r2SCAN+rVV10 gives a 5-atom Ru cluster on β-Si3N4(10-10) with 4.5 NH2 and 4.5 NH per nm² (unreacted adsorbed state) (remark: this method missed its lab check; may include a change of the surface itself; an atom lies within the surface; rests on an intact structure that is metastable against reacting with the surface; the flat form isn't level) an energy of the heaped or upright form less the flat-lying form of -1.53 eV.
DD-PBE0 on HSE06 geometries predicts that interstitial Rh (Rh_i) in 4H-silicon carbide [P63mc] (4H polytype, charge 0, spin 1/2, about C1 symmetry, nucleus: C with 4 Si at 1.86 to 1.89 Å, 2.74 Å from the atom with the most spin) has an isotropic ¹³C hyperfine coupling a of 16.1 MHz, an axial ¹³C hyperfine coupling b (A∥ = a + 2b) of 2.65 MHz and a net spin on the atom (in its Voronoi cell) of 0.024 electrons.
r2SCAN-D4/SMD//B3LYP-D4 predicts that OH⁻ attack, with N(CH3)4⁺ present, on the B-O bond of the BSG cluster BF2-OSi(OH)3 in water (3 additional explicit water molecules, 1 M preassociated etchant, associative pathway) (remark: this method missed its lab check) has a Gibbs energy barrier at 25 °C (largest rise from the reactants or any minimum reached first) of 85.6 kJ/mol and a log10 of the Eyring rate per bond in s⁻¹ (25 °C, 1 mol/L of preassociated etchant) of -2.2.
r2SCAN with half a core hole gives an O atom (neighbours Zn at 1.88 Å (which has 3 O), Zn at 1.99 Å (4 O), Zn at 2.14 Å (4 O), In at 2.20 Å (6 O); 3.05 Å from the defect) at an O vacancy (charge +2; the missing O was bonded to 4 Zn; nearest metals Zn at 2.0 Å, Zn at 2.1 Å, Zn at 2.3 Å, Zn at 2.5 Å and Zn at 3.5 Å) in a-In-Zn-O (cation ratio In:Zn = 1:2) (remark: such values missed their lab check; a learned potential made the glass; includes a lasting rearrangement of the glass) a shift of the onset of the O K-edge absorption (relative to the same atom without the defect) of -0.66 eV and a shift of the centroid of the O K-edge absorption (relative to the same atom without the defect) of -0.04 eV.
rev-vdW-DF2//r2SCAN+rVV10 gives the etch step (*NH)SiF3 + HF(g) → *NH2 + SiF4(g) (HF breaking the last Si-N back bond) on α-cristobalite SiO2(101) surface with 4.9 single silanols/nm² (1.63 nm² surface cell) (remark: not checked against measurements; the reference surface relaxed to a lower form) an adsorption energy before reaction (negative if bound) of -0.57 eV, a reaction energy (from the separated reactants to the separated products) of -0.38 eV, a reaction energy (from the separated reactants to the separated products, at the best site found) of -0.54 eV, a reaction energy (from the separated reactants to the adsorbed products, before desorption) of -0.61 eV and a desorption energy of the gaseous product of 0.23 eV.
r2SCAN predicts that Pb-doped 4H-SiC (P6₃mc, 1.3×10²¹ cm⁻³, 2.78% of Si sites substituted) (periodically repeated neutral dopants, h site coordinated by 4 C, r2SCAN lattice constants of the pristine host, site symmetry 3m, no SOC) (remark: not checked against measurements; another form is close in energy, and other methods may prefer it) has a shift on doping of the lowest level into which the conduction band edge splits of 0.012 eV, a spectral weight of the lowest level into which the conduction band edge splits of 81 %, a shift on doping of the second-lowest level into which the conduction band edge splits of 0.223 eV and a spectral weight of the second-lowest level into which the conduction band edge splits of 16 %.
LDA on r2SCAN+rVV10 geometries gives a free-standing (001) film of 6 cation layers cut from polar orthorhombic (Pca21) ZrO2 (polar axis c, with 1 × (O added as a peroxide) on each face per 27 Å² cell, faces named by its polarization as cut) (remark: not checked against measurements; the film left that phase as it relaxed, and what it became depends on the search) a vacuum level at the polarization's positive face minus that at its negative face of 0.00 eV.
transition-state theory on RPBE with r2SCAN+rVV10's prefactor gives Ti/Ir(111) (single adatom, 3% biaxial tensile strain) (remark: not checked against measurements) a rate per path of hopping in the easiest direction (25 °C) of 300000 s⁻¹, a rate per path of hopping in the easiest direction (100 °C) of 7.9e+06 s⁻¹, a rate per path of hopping in the easiest direction (250 °C) of 3.3e+08 s⁻¹ and a rate per path of hopping in the easiest direction (400 °C) of 2.6e+09 s⁻¹.
HSE06 predicts that a Mn-for-B substitution (Mn_B) in zinc-blende boron nitride (charge +2, spin 1, about Td symmetry, nucleus: B with 4 N at 1.54 to 1.58 Å, 2.63 Å from the atom with the most spin, mean of 12 alike) (remark: in a test radical the isotropic part was over 25% off the all-electron value) has a principal ¹¹B hyperfine value (smallest in size) of 5.43 MHz, a principal ¹¹B hyperfine value (middle in size) of 5.50 MHz, a principal ¹¹B hyperfine value (largest in size) of 10.7 MHz and a core-polarization part of the isotropic ¹¹B hyperfine coupling of -0.60 MHz.
r2SCAN with semicore states gives an O atom (bonded to 3 In at 2.06 to 2.14 Å) (the higher in coupling of 2 such) in In2O3 with an amorphous structure (pristine structure from quench run 6) (remark: such values missed their lab check; a learned potential made the glass) a quadrupole coupling C_Q of ¹⁷O of 5.15 MHz.
detailed balance with unit sticking on optB88-vdW//rev-vdW-DF2 predicts that CHCOH on Rh(100) (remark: the same calculation in rev-vdW-DF2 missed its lab check on binding energies) has a log10 of the desorption rate constant in s⁻¹ (200 °C) of -22.5, a log10 of the desorption rate constant in s⁻¹ (300 °C) of -15.5 and a log10 of the desorption rate constant in s⁻¹ (400 °C) of -10.5.
ωB97M-V/SMD//B3LYP-D4 gives hydrolysis of the Nb–O bond in the Nb2O5 cluster model NbO(OH)2-ONbO(OH)2 by H2O in aqueous solution (hydrolysis in pure water, 3 additional explicit water molecules) (remark: this method missed its lab check; the metal has fewer neighbors than in many solids, so may react far more easily than its film; the metal may hold too few waters; ωB97M-V's barriers on metals are below measured ones; forms with a further bridge, which can be much lower, were left out) a Gibbs energy barrier at 25 °C (largest rise from the reactants or any minimum reached first) of 42.4 kJ/mol and a log10 of the Eyring rate per bond in s⁻¹ (25 °C, in pure water) of 5.4.